First-principles data

rhombohedral Ir<sub>3</sub>Zr<sub>2</sub>Sc<sub>2</sub> [R-3m]
functional: DFT-r2SCAN
V<sub>zz</sub>(Sc): -3.92 ×10²¹ V/m²
η<sub>Q</sub>(Sc): 0.00
Sc quadrupolar coupling constant C<sub>Q</sub> (absolute value): 20.8 MHz
Sc NQR frequency ν<sub>NQR</sub> (highest line): 4.46 MHz
V<sub>zz</sub>(Zr): 7.02 ×10²¹ V/m²
η<sub>Q</sub>(Zr): 0.00

monoclinic MnMgP<sub>2</sub>O<sub>7</sub> [P2<sub>1</sub>/c]
functional: r2SCAN+U
V<sub>zz</sub>(Mg): 2.33 ×10²¹ V/m²
η<sub>Q</sub>(Mg): 0.16
Mg quadrupolar coupling constant C<sub>Q</sub> (absolute value): 11.2 MHz
Mg NQR frequency ν<sub>NQR</sub> (highest line): 3.35 MHz
V<sub>zz</sub>(Mn): 3.20 ×10²¹ V/m²
η<sub>Q</sub>(Mn): 0.78

orthorhombic Ba<sub>2</sub>BN<sub>2</sub>H [Pnma]
functional: DFT-r2SCAN
barium 5p occupation number per atom: 6.0
VBM-referenced center of mass of the occupied Ba 5p partial DOS: -11.76 eV
boron 2p occupation number per atom: 1.6
VBM-referenced center of mass of the occupied B 2p partial DOS: -2.67 eV
nitrogen 2p occupation number per atom: 4.5
VBM-referenced center of mass of the occupied N 2p partial DOS: -1.90 eV

tetragonal Pd<sub>12</sub>MnV<sub>3</sub> [P4/mmm]
functional: DFT-r2SCAN
DOS at the Fermi level: 0.63 per eV per atom

orthorhombic AgYS<sub>2</sub> [Pnma]
functional: DFT-r2SCAN
44 component of the elastic stiffness tensor in Voigt notation: 27.2 GPa
55 component of the elastic stiffness tensor in Voigt notation: 38.0 GPa
66 component of the elastic stiffness tensor in Voigt notation: 31.0 GPa

monoclinic CrYO<sub>4</sub>F [C2/m]
functional: DFT-HSE06
calculated E<sub>gap</sub>: 3.78 eV

triclinic Al<sub>2</sub>Zn<sub>2</sub>Ag<sub>3</sub> [P-1]
functional: DFT-r2SCAN
G-modulus: 34.1 GPa
modulus of elasticity in tension: 91.7 GPa
Poisson ratio (ν): 0.35
D<sub>calc</sub>: 7.57 g cm⁻³
K: 98.3 GPa
A<sub>U</sub>: 0.87

LaCoGa4 [Pmma]
functional: DFT-r2SCAN
maximum ρλ over the transport axes: 65.3 ×10⁻¹⁶ Ω m²

Nb2VMo2 [R-3m]
functional: DFT-r2SCAN
mean imaginary part of the interband dielectric function from 800 to 2500 nm: 60

monoclinic Zn<sub>3</sub>Mn<sub>4</sub>Cr<sub>2</sub>N<sub>3</sub> [C2/c]
functional: DFT-r2SCAN
atomic volume: 11.9 Å^3/atom

YFePoO6 [P-31c]
functional: r2SCAN+U shifted to the HSE06 gap
lowest photon energy with direct absorption coefficient α<sub>dir</sub> ≥ 1 μm⁻¹: 3.02 eV
calculated blueshift of the absorption onset from the bandgap: 0.22 eV
lowest photon energy with direct absorption coefficient α<sub>dir</sub> ≥ 10 μm⁻¹: 3.74 eV
direct absorption coefficient at 589 nm: 0.00 per μm
photovoltaic efficiency limit of a 0.5 μm film from direct optical transitions: 4.1 %

orthorhombic PbRb<sub>2</sub>O<sub>3</sub> [Pnma]
functional: DFT-r2SCAN
44 component of the elastic stiffness tensor in Voigt notation: 13.3 GPa
55 component of the elastic stiffness tensor in Voigt notation: 24.4 GPa
66 component of the elastic stiffness tensor in Voigt notation: 9.9 GPa